Compound & Symmetry & System & Theory & Remark & Result \\
\hline
ordered TiFeNiGa$_{0.5}$Al$_{0.5}$ & P-4m2 & - & SevenNet-0 (machine-learned potential) & - & isotropic shear modulus μ (Hill approximation) 20.24 GPa; isotropic Young's modulus in the Voigt–Reuss–Hill (VRH) scheme 58.56 GPa; elastic modulus C$_{11}$ 210.3 GPa; elastic modulus C$_{12}$ 167.0 GPa; elastic modulus C$_{13}$ 169.8 GPa; elastic modulus C$_{33}$ 215.4 GPa \\
Ni$_{2}$Cu$_{2}$RhTi & Imm2 & periodic 1/1 multilayer & DFT-PBEsol & - & isotropic shear modulus μ (Hill approximation) 91.75 GPa; isotropic Young's modulus in the Voigt–Reuss–Hill (VRH) scheme 240.2 GPa; highest Γ-point phonon frequency of the simulation cell 427.3 1/cm; Poisson's ratio (Hill) 0.309; polycrystalline longitudinal sound velocity 6.029 km s⁻¹; S-wave velocity of the polycrystalline material 3.171 km s⁻¹ \\
RuCoFe$_{4}$Cr$_{2}$ & P-4m2 & periodic 1/1 multilayer & PET-OMat-S (machine-learned potential) & - & isotropic shear modulus μ (Hill approximation) 82.75 GPa; isotropic Young's modulus in the Voigt–Reuss–Hill (VRH) scheme 189.4 GPa; Poisson's ratio (Hill) 0.144; polycrystalline longitudinal sound velocity 4.800 km s⁻¹; S-wave velocity of the polycrystalline material 3.094 km s⁻¹; elastic Debye temperature θ$_{D}$ 445.4 K \\
AgRh$_{2}$ & P-3m1 & - & MACE-MPA-0 (machine-learned potential) & - & isotropic shear modulus μ (Hill approximation) 67.64 GPa; isotropic Young's modulus in the Voigt–Reuss–Hill (VRH) scheme 178.9 GPa; elastic modulus C$_{11}$ 299.2 GPa; elastic modulus C$_{12}$ 123.5 GPa; elastic modulus C$_{13}$ 97.68 GPa; elastic modulus C$_{33}$ 281.3 GPa \\
Cs2CAs2 & C2/m & - & PET-OMAD-S (machine-learned potential) & - & isotropic shear modulus μ (Hill approximation) 5.40 GPa; isotropic Young's modulus in the Voigt–Reuss–Hill (VRH) scheme 13.95 GPa; highest Γ-point phonon frequency of the simulation cell 1097 1/cm; Poisson's ratio (Hill) 0.293; polycrystalline longitudinal sound velocity 2.232 km s⁻¹; S-wave velocity of the polycrystalline material 1.208 km s⁻¹ \\
CdPbSTe & R3m & - & PET-OMAD-S (machine-learned potential) & - & isotropic shear modulus μ (Hill approximation) 6.22 GPa; isotropic Young's modulus in the Voigt–Reuss–Hill (VRH) scheme 16.89 GPa; elastic modulus C$_{11}$ 57.25 GPa; elastic modulus C$_{12}$ 47.48 GPa; elastic modulus C$_{13}$ 9.17 GPa; elastic modulus C$_{33}$ 11.11 GPa \\
PdCo$_{4}$ & Immm & - & EAM (force field) & - & isotropic shear modulus μ (Hill approximation) 54.79 GPa; isotropic Young's modulus in the Voigt–Reuss–Hill (VRH) scheme 148.8 GPa; highest Γ-point phonon frequency of the simulation cell 284.5 1/cm; Poisson's ratio (Hill) 0.358; polycrystalline longitudinal sound velocity 5.128 km s⁻¹; S-wave velocity of the polycrystalline material 2.410 km s⁻¹ \\
AuCoCaGe$_{2}$ & I-4m2 & - & PET-OMat-S (machine-learned potential) & - & isotropic shear modulus μ (Hill approximation) 30.90 GPa; isotropic Young's modulus in the Voigt–Reuss–Hill (VRH) scheme 81.88 GPa; elastic modulus C$_{11}$ 122.0 GPa; elastic modulus C$_{12}$ 41.53 GPa; elastic modulus C$_{13}$ 63.61 GPa; elastic modulus C$_{33}$ 123.7 GPa \\
AlCoRhMn & F-43m & - & SevenNet-l3i5 (machine-learned potential) & - & isotropic shear modulus μ (Hill approximation) 44.68 GPa; isotropic Young's modulus in the Voigt–Reuss–Hill (VRH) scheme 123.2 GPa; elastic modulus C$_{11}$ 189.5 GPa; elastic modulus C$_{12}$ 159.1 GPa; elastic modulus C$_{44}$ 88.41 GPa; highest Γ-point phonon frequency of the simulation cell 296.3 1/cm \\
Zr2Ti2Ag & Cmme & 2 + 2 superlattice & MACE-MPA-0 (machine-learned potential) & doubtful: it relaxed to a cell whose proportions differ from the given one's by over 8% & isotropic shear modulus μ (Hill approximation) 30.27 GPa; isotropic Young's modulus in the Voigt–Reuss–Hill (VRH) scheme 82.50 GPa; Poisson's ratio (Hill) 0.363; polycrystalline longitudinal sound velocity 4.648 km s⁻¹; S-wave velocity of the polycrystalline material 2.157 km s⁻¹; elastic Debye temperature θ$_{D}$ 267.8 K \\
LiCuAl2Se2S2 & P-4 & 2 + 2 superlattice & PET-OMat-S (machine-learned potential) & - & isotropic shear modulus μ (Hill approximation) 25.76 GPa; isotropic Young's modulus in the Voigt–Reuss–Hill (VRH) scheme 66.87 GPa; Poisson's ratio (Hill) 0.298; polycrystalline longitudinal sound velocity 5.103 km s⁻¹; S-wave velocity of the polycrystalline material 2.738 km s⁻¹; elastic Debye temperature θ$_{D}$ 330.3 K \\
Ag2ScAlO4 & P2/m & 1 + 1 superlattice & MACE-MPA-0 (machine-learned potential) & - & isotropic shear modulus μ (Hill approximation) 58.51 GPa; isotropic Young's modulus in the Voigt–Reuss–Hill (VRH) scheme 154.3 GPa; Poisson's ratio (Hill) 0.318; polycrystalline longitudinal sound velocity 6.218 km s⁻¹; S-wave velocity of the polycrystalline material 3.210 km s⁻¹; elastic Debye temperature θ$_{D}$ 456.8 K \\
NiPt$_{4}$Fe$_{3}$ & I4/mmm & - & MACE-MPA-0 (machine-learned potential) & - & isotropic shear modulus μ (Hill approximation) 88.01 GPa; isotropic Young's modulus in the Voigt–Reuss–Hill (VRH) scheme 231.7 GPa; elastic modulus C$_{11}$ 316.9 GPa; elastic modulus C$_{12}$ 186.3 GPa; elastic modulus C$_{13}$ 168.5 GPa; elastic modulus C$_{33}$ 239.4 GPa \\
Rb2Al2BiAsH2 & No. 7 & superlattice with 2/2 periodicity & PET-MAD-S 1.6+D3(BJ) (machine-learned potential) & - & isotropic shear modulus μ (Hill approximation) 20.07 GPa; isotropic Young's modulus in the Voigt–Reuss–Hill (VRH) scheme 49.61 GPa; Poisson's ratio (Hill) 0.236; polycrystalline longitudinal sound velocity 3.731 km s⁻¹; S-wave velocity of the polycrystalline material 2.194 km s⁻¹; elastic Debye temperature θ$_{D}$ 246.2 K \\
Cu$_{2}$GeSTe$_{2}$ & Imm2 & - & PET-OMat-S (machine-learned potential) & - & isotropic shear modulus μ (Hill approximation) 21.76 GPa; isotropic Young's modulus in the Voigt–Reuss–Hill (VRH) scheme 57.66 GPa; Poisson's ratio (Hill) 0.325; polycrystalline longitudinal sound velocity 3.895 km s⁻¹; S-wave velocity of the polycrystalline material 1.984 km s⁻¹; elastic Debye temperature θ$_{D}$ 228.2 K \\
Cd$_{5}$ZnSe$_{2}$Te$_{4}$ & P3m1 & - & Stillinger-Weber (force field) & - & isotropic shear modulus μ (Hill approximation) 23.50 GPa; isotropic Young's modulus in the Voigt–Reuss–Hill (VRH) scheme 60.69 GPa; elastic modulus C$_{11}$ 81.24 GPa; elastic modulus C$_{12}$ 33.70 GPa; elastic modulus C$_{13}$ 30.28 GPa; elastic modulus C$_{33}$ 85.01 GPa \\
Mn2Mo2Fe & P4/n & 2 + 2 superlattice & SevenNet-l3i5 (machine-learned potential) & - & isotropic shear modulus μ (Hill approximation) 79.08 GPa; isotropic Young's modulus in the Voigt–Reuss–Hill (VRH) scheme 213.0 GPa; Poisson's ratio (Hill) 0.347; polycrystalline longitudinal sound velocity 5.997 km s⁻¹; S-wave velocity of the polycrystalline material 2.904 km s⁻¹; elastic Debye temperature θ$_{D}$ 416.8 K \\
Li$_{2}$Eu$_{2}$Te$_{2}$HF & P-4m2 & periodic 1/1 multilayer & DFT-PBEsol & - & isotropic shear modulus μ (Hill approximation) 26.97 GPa; isotropic Young's modulus in the Voigt–Reuss–Hill (VRH) scheme 66.67 GPa; highest Γ-point phonon frequency of the simulation cell 835.1 1/cm; largest single-site spin moment (m$_{max}$) 6.729 Bohr magnetons; Poisson's ratio (Hill) 0.236; polycrystalline longitudinal sound velocity 3.573 km s⁻¹ \\
Sc$_{2}$GeTe & R-3m & - & PET-OMat-S (machine-learned potential) & - & isotropic shear modulus μ (Hill approximation) 37.54 GPa; isotropic Young's modulus in the Voigt–Reuss–Hill (VRH) scheme 94.00 GPa; elastic modulus C$_{11}$ 110.3 GPa; elastic modulus C$_{12}$ 33.24 GPa; elastic modulus C$_{13}$ 45.39 GPa; elastic modulus C$_{33}$ 100.0 GPa \\
ordered InAs$_{0.5}$P$_{0.5}$ & P4/mmm & periodic 3/3 multilayer & MACE-MPA-0 (machine-learned potential) & - & isotropic shear modulus μ (Hill approximation) 30.66 GPa; isotropic Young's modulus in the Voigt–Reuss–Hill (VRH) scheme 80.34 GPa; Poisson's ratio (Hill) 0.310; polycrystalline longitudinal sound velocity 4.222 km s⁻¹; S-wave velocity of the polycrystalline material 2.214 km s⁻¹; elastic Debye temperature θ$_{D}$ 262.0 K \\
Zn$_{2}$IrRuMg$_{2}$ & Amm2 & periodic 1/1 multilayer & PET-OMat-S (machine-learned potential) & - & isotropic shear modulus μ (Hill approximation) 47.04 GPa; isotropic Young's modulus in the Voigt–Reuss–Hill (VRH) scheme 124.6 GPa; highest Γ-point phonon frequency of the simulation cell 321.1 1/cm; Poisson's ratio (Hill) 0.325; polycrystalline longitudinal sound velocity 4.571 km s⁻¹; S-wave velocity of the polycrystalline material 2.329 km s⁻¹ \\
SrSbO$_{2}$Cl & P2$_{1}$/m & - & MACE-MPA-0 (machine-learned potential) & - & isotropic shear modulus μ (Hill approximation) 19.51 GPa; isotropic Young's modulus in the Voigt–Reuss–Hill (VRH) scheme 48.92 GPa; Poisson's ratio (Hill) 0.254; polycrystalline longitudinal sound velocity 3.739 km s⁻¹; S-wave velocity of the polycrystalline material 2.148 km s⁻¹; elastic Debye temperature θ$_{D}$ 254.5 K \\
CuCeSi & P6$_{3}$/mmc & - & MACE-MPA-0 (machine-learned potential) & - & isotropic shear modulus μ (Hill approximation) 39.37 GPa; isotropic Young's modulus in the Voigt–Reuss–Hill (VRH) scheme 100.3 GPa; elastic modulus C$_{11}$ 142.3 GPa; elastic modulus C$_{12}$ 42.47 GPa; elastic modulus C$_{13}$ 56.34 GPa; elastic modulus C$_{33}$ 85.02 GPa \\
Sr2CuBi & Fm-3m & - & PET-MAD-S 1.6+D3(BJ) (machine-learned potential) & - & isotropic shear modulus μ (Hill approximation) 15.19 GPa; isotropic Young's modulus in the Voigt–Reuss–Hill (VRH) scheme 39.27 GPa; elastic modulus C$_{11}$ 61.35 GPa; elastic modulus C$_{12}$ 16.64 GPa; elastic modulus C$_{44}$ 11.68 GPa; highest Γ-point phonon frequency of the simulation cell 115.9 1/cm \\